Simulation summary

Within r2SCAN, SrScAgSSe2 (Cmcm) is found to have a CBM effective mass of 0.75 m_e.

Within vdW-DF-cx, the (110) surface of PdNiZnIn (F-43m) (8.7 Å film) is found to have a DOS near E_F (about ±0.2 eV) of 0.508 states/eV per atom.

The (110) surface of NbW2Ge2Si4 (I4mm) (6.9 Å film) was studied in BLYP, where its DOS near E_F (about ±0.2 eV) equals 0.687 states/eV per atom.

Within r2SCAN, Na-site Rb (Rb_Na) in NaMgLaWO6 (C2/m) (1 in 4) is found to have a substitution energy E_sub of 0.3 eV.

Within r2SCAN, Zn-site Ge (Ge_Zn) in LN-type ZnTiO3 (1 in 8) is found to have a calculated widest DOS gap near the Fermi level E_F of 1.577 eV and a calculated energy separation between the highest filled and lowest empty states of 1.562 eV. As measured, undoped ZnTiO3 (R-3) has a band gap of 3.06 eV.

Fe-site Ni (Ni_Fe) (site 5 of 5) in Mn2Fe5Co (R3m) (5% Ni) was studied in r2SCAN, where its spin polarization near the Fermi level equals -55.82 % and its largest local magnetic moment (spin contribution) equals 3.527 μB.

Within PBEsol, a neutral Cu-on-Al antisite in PtCu2Al (C2/m) (36-atom cell) is found to have a DOS near E_F (about ±0.4 eV) of 0.312 states/eV per atom.

A sheet of WMo2O8 was studied in PBEsol, where its work function equals 5.8 eV.

Within PBEsol, a (010)-oriented Ga5PAs3Sb surface (Cm) (4.0 Å film) is found to have a surface formation energy of 0.5 J/m².

Within PBEsol, Hg substituting for Al in delafossite CuAlO2 (R-3m) (1 in 7) is found to have a substitution energy E_sub of 8.6 eV.

Within vdW-DF3-opt1, Al-site Rh (Rh_Al) in cubic double perovskite Sr2AlNbO6 (1 in 4) is found to have a calculated widest DOS gap near the Fermi level E_F of 1.955 eV and a calculated energy separation between the highest filled and lowest empty states of 1.955 eV.

PrSF (P4/nmm) was studied in PBEsol+U, where its largest local magnetic moment (spin contribution) equals 1.916 μB.

Within HSEsol, a (001)-oriented MnPt2Cu6 surface (C2/m) (11.1 Å film) (remark: not the ground state) is found to have a DOS near E_F (about ±0.2 eV) of 0.220 states/eV per atom, a spin polarization near the Fermi level of -3.79 % and a largest local magnetic moment (spin contribution) of 4.247 μB.

Mn2GaGe (I4mm) was studied in HSE03, where its total magnetic moment per atom equals 1.8 Bohr magnetons per atom.

A neutral vacant Y site (Va_Y) (site 3 of 3) in Y4S3O4 (Amm2) (33-atom cell) was studied in r2SCAN, where its total spin moment m_s of the cell equals 0.995 μB and its largest local magnetic moment (spin contribution) equals 0.151 μB.

Within MACE-MPA-0 (machine-learned potential), NbCoCuIn (F-43m) is found to have a cell volume per atom of 15 Å³/atom.